DFT (PBEsol) predicts that the (100) surface of V9Ir (space group C2/m) (12.0 Å film) has a work function φ of 3.9 eV.
rev-vdW-DF2 predicts that Ta substituting for Pd in L12 FePd3 (space group Pm-3m) (1 in 24) (remark: doubtful: it includes the strain energy of another functional's geometry) has a substitution energy of -0.9 eV.
MS1 gives Sb substituting for Se (site 1 of 6) in a sheet of WMo4S4Se6 (1 in 12) (remark: doubtful) a net spin magnetisation per cell of 1 μB.
r2SCAN meta-GGA gives Ge_C (site 1 of 3) in Nb₆C₃N (space group R3) (1 in 12) a N(E) within ~0.4 eV of E_F of 0.416 states/eV per atom.
DFT-LDA predicts that the (100) surface plane of Ru₂CuAl₃ (space group P4/nmm) (8.5 Å film) has a work function φ of 4.9 eV.
DFT-LDA gives Ag_Mg⁰ (site 2 of 3) in Mg₅LaAg₄ (space group P4/mmm) (40-atom cell) a N(E) within ~0.4 eV of E_F of 0.420 states/eV per atom.
DFT (PBEsol) gives the (001) surface of RhAsP (space group P21/c) (11.0 Å film) a calculated energy band gap of 0.0 eV.
DFT-LDA predicts that Hᵢ⁰ in V₄C₃ (space group Cmmm) (28-atom cell, C-rich) (remark: doubtful: it includes the strain energy of another functional's geometry) has a formation enthalpy of -1.0 eV.
r2SCAN meta-GGA predicts that the (10-11) surface plane of Fe₃SnGe (space group R-3m) (17.0 Å film) (remark: doubtful) has a surface energy γ of 1.2 J m-2.
N12 gives hexagonal perovskite Ba₅Nb₄O₁₅ (remark: doubtful: it includes the strain energy of another functional's geometry) a formation energy of -2.9 eV atom⁻¹.
DFT (PBEsol) predicts that Rb3K2CuAsP (space group R3m) has an average electron effective mass of 0.21 mₑ.
DFT (PBEsol) predicts that Pd substituting for Y in YNiO3 (space group Pnma) (1 in 8) has a N(E) within ~0.4 eV of E_F of 0.355 states/eV per atom, a spin polarization near E_F of -4.27 %, a net spin magnetisation per cell of 5.015 μB and a largest local magnetic moment (spin contribution) of 0.958 μB.